{"compound": "H_i in the interfacial region of Si4O5N2 on Si(001)", "system": "8.2 Å into the Si from interface 2, bonded to 2 Si at charge +1, bonded to 1 Si at charge -1", "method": "hybrid DFT (HSE06)", "remark": "one site in one model; a metastable level; this method missed its lab check", "(+1/0) charge transition level above the Si VBM [eV]": 0.91, "trap level depth Ec − Et for the +1/0 transition, relative to Ec of silicon [eV]": 0.22, "(+1/0) charge transition level above the VBM of amorphous Si4O5N2 [eV]": 3.09, "thermodynamic transition level (+1/0), energy below the conduction band minimum of amorphous Si4O5N2 [eV]": 2.91, "(0/-1) charge transition level above the Si VBM [eV]": 0.76, "trap level depth Ec − Et for the 0/-1 transition, relative to Ec of silicon [eV]": 0.37}
{"compound": "missing Si atom close to the Si3N4/Si(001) heterointerface", "system": "1.1 Å into the Si from interface 2, at a site bonded to 2 N + 2 Si", "method": "DFT (r2SCAN)", "remark": "one site in one model; includes a wider rearrangement of the stack; the same calculation in HSE06 missed its lab check", "(+2/-1) charge transition level above the Si VBM [eV]": 0.37, "(-1/-2) charge transition level above the Si VBM [eV]": 0.63}
{"compound": "a Si dangling bond (backed by three Si) with N in place of the Si near the interface of HfO2 on Si(001)", "system": "0.7 Å into the Si from interface 2, the lower (001) face of Si against HfO2", "method": "TASK", "remark": "one site in one model; a metastable level in HSE06; its depth differs with its charge; the same calculation in HSE06 missed its lab check", "(-1/-2) charge transition level above the Si VBM [eV]": 0.63}
{"compound": "SiO2/Si(001)", "system": "Si dangling bond (backed by three Si, a centre of the Pb family) near the interface, 1.0 Å into the Si from interface 1", "method": "TASK", "remark": "one site in one model; the same calculation in HSE06 failed its lab check", "(0/-1) charge transition level above the Si VBM [eV]": 0.58}
{"compound": "Si2N2O/Si(001) interface with a nearby nitrogen vacancy", "system": "4.6 Å into the amorphous Si2N2O from interface 2, at a site bonded to 3 Si", "method": "hybrid DFT (HSE06)", "remark": "one site in one model; one charge is only metastable; this method missed its lab check", "(+1/0) charge transition level above the Si VBM [eV]": 1.91, "trap level depth Ec − Et for the +1/0 transition, relative to Ec of silicon [eV]": -0.78, "(+1/0) charge transition level above the VBM of amorphous Si2N2O [eV]": 3.53, "thermodynamic transition level (+1/0), energy below the conduction band minimum of amorphous Si2N2O [eV]": 1.48, "(+1/-1) charge transition level above the Si VBM [eV]": 1.37, "trap level depth Ec − Et for the +1/-1 transition, relative to Ec of silicon [eV]": -0.25}
{"compound": "Si dangling bond with two Si and one O back bonds near the interface of Si(001) with a HfO2/SiO2 stack", "system": "0.6 Å into the Si from interface 1, the upper (001) face of Si against SiO2", "method": "HISS", "remark": "one site in one model; one charge is only metastable; the same calculation in HSE06 failed its lab check", "(0/-1) charge transition level above the Si VBM [eV]": 1.69}
{"compound": "interstitial hydrogen near the interfaces of a Hf0.5Zr0.5O2/SiO2 bilayer dielectric on Si(001)", "system": "1.5 Å into the amorphous Hf0.5Zr0.5O2 from interface 3, the second interface of SiO2 with Hf0.5Zr0.5O2, bonded to 1 O at charge +1, bonded to 1 Hf at charge -1", "method": "hybrid DFT (HSE06)", "remark": "one site in one model; one charge is only metastable; this method missed its lab check", "(0/-1) charge transition level above the Si VBM [eV]": -0.61, "trap level depth Ec − Et for the 0/-1 transition, relative to Ec of silicon [eV]": 1.74, "(0/-1) charge transition level above the VBM of amorphous Hf0.5Zr0.5O2 [eV]": 2.65, "thermodynamic transition level (0/-1), energy below the conduction band minimum of amorphous Hf0.5Zr0.5O2 [eV]": 2.66, "(0/-1) charge transition level above the VBM of amorphous SiO2 [eV]": 3.25, "thermodynamic transition level (0/-1), energy below the conduction band minimum of amorphous SiO2 [eV]": 4.23}
{"compound": "H_i in the interfacial region of Al2O3 on Si(001)", "system": "0.2 Å into the Si from interface 2, the lower (001) face of Si against Al2O3, bonded to 1 O at charge +1, bonded to 1 Si at charge -1", "method": "DFT (r2SCAN)", "remark": "one site in one model; one charge is only metastable; the same calculation in HSE06 missed its lab check", "(0/-1) charge transition level above the Si VBM [eV]": -0.23}